DFT results

Mg2Pt [I4/mcm], Al_Mg, substitution level 1/16
functional: DFT-HSE06
density of states within about 0.4 eV of the Fermi level: 0.281 states/eV per atom

CaAuGa6 [P4/mmm], Cu substituting for Au, 1 in 4
functional: MACE-MPA-0 (machine-learned potential)
substitution energy: 0.35 eV

O4Pb2Si [Pnma]
functional: DFT-r2SCAN
hole mass (harmonic mean over directions): 1.593 m_e

Sc3CoIn [P63/mmc], (10-10) surface, 17.7 Å film
functional: DFT-HSE06
work function: 3.37 eV

Pb8Se3TeS4 [Pm]
functional: DFT (LDA)
remark: doubtful: it includes the strain energy of another functional's geometry
energy of mixing from Pb8Se3Te5 and Pb8Se3S5 in the P2/m structure: 14.65 meV/atom

CN3Nb2Ti2 (110) surface [P4/mmm], 4.3 Å thick film
functional: r2SCAN+D3(BJ)
work function: 2.97 eV

As2Ba2Ge [P2_1/c]
functional: BEEF-vdW
computed widest gap near the Fermi level: 0.583 eV
computed gap between filled and empty levels: 0.583 eV

MgLa2HfO6 [R-3], (11-20) surface, 5.7 Å film
functional: vdW-DF-C09
remark: doubtful: it includes the strain energy of another functional's geometry
surface energy: 1.43 J/m²

Ir9Sc2Zr [P4/mmm], neutral N_i, 24 atoms/cell
functional: DFT-HSE06
density of states within about 0.4 eV of the Fermi level: 0.497 states/eV per atom

Al3GaInP5 (100) surface [Imm2], 5.9 Å thick film
functional: optPBE-vdW
electron affinity: 5.10 eV

Hf2ZrC3 [I4/mmm], (110) surface, 6.9 Å film
functional: r2SCAN+SOC
work function: 3.78 eV

AlAuNb (11-20) surface [P6_3/mmc], 8.8 Å thick film
functional: DFT-r2SCAN
mean distance to the nearest neighbour: 2.678 Å
distance between the film's outermost nuclei: 6.876 Å
shortest distance between two atoms: 2.500 Å

HfS3 [P2_1/m], Ru_S (site 2 of 3), doped with 16.7% ruthenium
functional: r2SCAN+SOC
remark: doubtful: the moment doesn't fit the electron count, so bands are partly filled on this k-mesh
net spin moment of the cell: 1.123 μB
largest spin moment on one atom: 0.873 μB
largest orbital moment on one atom, in size: 0.087 μB

beta-Li3O4P, N_O (site 3 of 3), substitution level 1/16
functional: DFT-r2SCAN
substitution energy: 5.49 eV

O1-NiO2 [P-3m1], Au substituting for Ni, 1 in 9
functional: r2SCAN+D3(BJ)
lattice constant a: 2.827 Å
lattice constant c: 4.326 Å
mean distance from the doped site to its 6 nearest neighbours: 1.995 Å
change in volume per atom: 2.293 %

Br2CaClK [Cmcm]
functional: SevenNet-0 (machine-learned potential)
volume: 31.9 Å³ per atom